Calculated properties

crystal; system; functional; remark; result
W (110), bare; "reaction Hf(NMe2)4 → Hf(NMe2)3* + NMe2* (Hf(NMe2)4 = tetrakis(dimethylamido)hafnium) at a full inhibitor layer of dichlorodimethylsilane (bound by SiMe2Cl2 → SiC2H6* + 2 Cl*; 2.0 per nm²), A = 1.48 nm² per cell"; rev-vdW-DF2//r2SCAN+rVV10; "not checked against measurements; the inhibitors move aside, over an unknown barrier"; "transition-state energy (relative to the separated reactants) 0.23 eV; activation barrier (from the adsorbed state) 0.87 eV; shift of the transition-state energy by the inhibitor (inhibited less uninhibited surface, each at its best site) 3.23 eV; reaction energy (from the separated reactants to the adsorbed products) -0.75 eV"
bare TiN(100); "reaction Ru(EtCp)2 → C14H17Ru* + H* (by C-H scission, on the surface's metal atoms; Ru(EtCp)2 = bis(ethylcyclopentadienyl)ruthenium) at a full inhibitor layer of benzaldehyde (bound by benzaldehyde → benzaldehyde*; 2.2 per nm²), 1.78 nm² cell"; rev-vdW-DF2//r2SCAN+rVV10; "not checked against measurements; from a constrained structure, not a true saddle; its electronic state is in doubt"; "transition-state energy (relative to the separated reactants) 1.01 eV; activation barrier (from the adsorbed state) 1.79 eV; shift of the transition-state energy by the inhibitor (inhibited less uninhibited surface, each at its best site) 0.53 eV"
bare Cu(111); "reaction Ru(EtCp)2 → C14H17Ru* + H* (by C-H scission; Ru(EtCp)2 = bis(ethylcyclopentadienyl)ruthenium) at a full inhibitor layer of butylsilane (bound by SiH3(nBu) → SiC4H11* + ½ H2; 6.1 per nm²), less one molecule per cell,, 1.48 nm² cell"; rev-vdW-DF2//r2SCAN+rVV10; "not checked against measurements; an unconfirmed saddle"; "transition-state energy (relative to the separated reactants) 2.30 eV; activation barrier (from the adsorbed state) 3.05 eV; shift of the transition-state energy by the inhibitor (inhibited less uninhibited surface, each at its best site) 1.96 eV"
amorphous HfO2 with 6.7 OH per nm²; "reaction [C5H7O2]* + HfCpCl3 → Cl* + [C5H7O2]Hf(C5H5)Cl2* (HfCpCl3 = trichloro(cyclopentadienyl)hafnium) at a full inhibitor layer of acetylacetone (enol) (bound by Hacac + OH* → C5H7O2* + H2O; 3.3 per nm²), less one molecule per cell,, 1.19 nm² cell"; rev-vdW-DF2//r2SCAN+rVV10; "not checked against measurements; a higher saddle may lie on the way; an unconfirmed saddle; one patch of a glass that a learned potential made"; "transition-state energy (relative to the separated reactants) 0.65 eV; activation barrier (from the adsorbed state) 1.09 eV"
Ru (0001), bare; "reaction CoCp2 → Co(C5H5)* + C5H5* (CoCp2 = bis(cyclopentadienyl)cobalt) at a full inhibitor layer of bis(dimethylamino)dimethylsilane (bound by SiMe2(NMe2)2 → SiC6H17N2* + ½ H2; 1.9 per nm²), A = 1.57 nm² per cell"; optB88-vdW//r2SCAN+rVV10; "not checked against measurements; from a constrained structure, not a true saddle; the inhibitors move aside, over an unknown barrier"; "transition-state energy (relative to the separated reactants) 0.40 eV; activation barrier (from the adsorbed state) 1.25 eV; shift of the transition-state energy by the inhibitor (inhibited less uninhibited surface, each at its best site) 1.38 eV"
SiOCH, modeled as methylated amorphous SiO2 with 2.8 Si-CH3 and 1.4 OH per nm²; "reaction O-H* + CoCp(CO)2 → O-Co(CO)2* + CpH (CoCp(CO)2 = dicarbonyl(cyclopentadienyl)cobalt) at a full inhibitor layer of acetic acid (bound by AcOH + OH* → C2H3O2* + H2O; 0.7 per nm²), A = 1.45 nm² per cell"; rev-vdW-DF2//r2SCAN+rVV10; "not checked against measurements; one patch of a glass that a learned potential made; the slab may have a lower form"; "transition-state energy (relative to the separated reactants) 1.84 eV; activation barrier (from the adsorbed state) 2.42 eV; shift of the transition-state energy by the inhibitor (inhibited less uninhibited surface, each at its best site) 0.71 eV; reaction energy (from the separated reactants to the adsorbed products) 1.11 eV; reaction energy (from the separated reactants to the separated products) 2.07 eV"